Computed values

compound, space group, case, method, mean atomic volume [Å³ per atom]
hexagonal NbS4W, P-6m2, -0.5% isotropic strain within the (0001) plane, DFT (LDA), 17.4
Ta8N5, Cmmm, -, DFT-PBE, 12.7
monoclinic Mo2NbW, Pm, +1.5% isotropic strain within the (001) plane, DFT-PBE, 16.7
tetragonal SiTi, I-4m2, -, DFT-PBEsol, 15.5
monoclinic Cu2Pd5, C2/m, -, MEAM (force field), 13.7
monoclinic B3N6Sc2Y, C2, -, DFT-PBEsol, 12.7
monoclinic HgMgO8W2, P2, -, DFT-PBEsol, 12.0
trigonal La2O9Ti3Y, P-3m1, at 6 GPa, PET-OMat-S (machine-learned potential), 11.8